DFT results

With r2SCAN, we obtain for orthorhombic Bi3BO6 in Pnma, orthorhombic a mean Bader charge (Bi) of 1.93 e, a mean Bader charge (B) of 2.41 e and a mean Bader charge (O) of -1.37 e.
With r2SCAN+rVV10, we obtain for Sr2Ag2USe5 in C2/m an electrons per atom (filled shells, Ag 4d) of 9.8, a band centre from the valence band top (filled shells, Ag 4d) of -4.07 eV, an electrons per atom (filled shells, U 6d) of 2.4, an electrons per atom (filled shells, U 5f) of 3.0, a band centre from the valence band top (filled shells, U 5f) of -0.84 eV and an electrons per atom (filled shells, Se 4p) of 4.9.
Calculations on monoclinic Pt6Ca2P in C2/m, monoclinic with r2SCAN yield a reflectance (450 nm) of 50 %, a reflectance (550 nm) of 56 %, a reflectance (633 nm) of 62 % and a reflectance (650 nm) of 63 %.
Calculations on monoclinic Ce2PbBr8 in C2/m, monoclinic with r2SCAN+rVV10 shifted to the HSE06 gap yield a refractive index at 589 nm (at 41° from c) of 1.88, a refractive index at 589 nm (at 4° from b) of 1.99 and a refractive index at 589 nm (at 41° from a) of 2.00.
Calculations on monoclinic C10H9NO in P21, monoclinic with r2SCAN+rVV10 yield an electrons per atom (filled shells, C 2p) of 2.8, a band centre from the valence band top (filled shells, C 2p) of -4.31 eV, an electrons per atom (filled shells, H 1s) of 0.7, a band centre from the valence band top (filled shells, H 1s) of -4.98 eV, an electrons per atom (filled shells, O 2p) of 4.6 and a band centre from the valence band top (filled shells, O 2p) of -2.89 eV.
With r2SCAN, we obtain for cubic Zn7Rh in Fm-3m, cubic a volume of 13.7 Å³ per atom.
With r2SCAN, we obtain for orthorhombic Ru4V3Ge in Pmmm, orthorhombic a field gradient Vzz (Ge) of 4.86 ×10²¹ V/m², a field gradient's asymmetry (Ge) of 0.06, a quadrupole coupling size (Ge) of 23.0 MHz and a highest NQR line (Ge) of 3.83 MHz.
With r2SCAN+rVV10, we obtain for Au3InTiTe4 in P-43m a distance to the next valence band of 0.00 eV.